Simulation summary

| compound | space group | functional | total magnetic moment per atom [Bohr magnetons per atom] |
|---|---|---|---|
| Ra2CeTaO6 | C2/m | r2SCAN+U | 0.10 |
| CrGeON | Pmc2$_1$ | r²SCAN | 0.00 |
| Na$_4$LiFeF$_8$ | Cmmm | r2SCAN+U | 0.36 |
| Fe$_5$Pd$_5$Pt$_2$ | C2/m | r²SCAN | 1.51 |